Formula; System; Functional; Remark; Result
Cl at an interstitial site in amorphous In-Ga-Zn oxide (In:Ga:Zn = 2:3:1 at. ratio); -; DD-PBE0; "a learned potential made the glass; not checked against measurements; a lower hop is often missed; one hop doesn't show how mobile it is"; standard deviation over sites of the lowest single-hop barrier (charge -1, Cl moves to another place) 0.55 eV
Si₀.₅Ge₀.₅(100)-2×1 with 1 ML of Cl (one on every dimer atom); "surface Si atom (bonded to Cl and 2 Ge, and to N of the adsorbate; 1.9 Å below the adsorbate-free surface's top heavy atom) beside reacted NF3 (split into FN (on Ge and Si), F (on Si) and F (on Ge)), at a coverage of 0.82/nm²"; r²SCAN on r²SCAN+rVV10 geometries; "one random arrangement of the alloy; other products may be lower"; "Bader charge of Si (ground state) 1.75 e; Bader charge of Si (with the core hole, counting its charge) 1.05 e"
an antiparallel bilayer of CdI2-type ZnCl2 midway between AbC AcB and AbC BaC stacking; sites lettered from the bottom, anions in capitals; rev-vdW-DF2; not checked against measurements; "energy relative to AbC AcB stacking 9.53 meV per unit cell; interlayer spacing between the facing atomic planes 3.162 Å"
short-circuited Mo(110)/wurtzite Al₀.₆₇Sc₀.₃₃N(0001)/Mo(110) capacitor; 8 cation planes thick, ordered alloy with zigzag chains of the rarer cation, bcc Mo strained to fit the film, abrupt single-domain model, with Al in place of the metal of the electrode's first plane at its top interface, polarized away from the top interface; TASK on r²SCAN+rVV10 geometries; "the same calculation in HSE06 missed its lab check; an electrode reconstructed"; "electron barrier (interface that the polarization points away from) 1.05 eV; electron barrier (interface that the polarization points toward) 1.82 eV; hole barrier (interface that the polarization points away from) 3.01 eV; hole barrier (interface that the polarization points toward) 2.23 eV"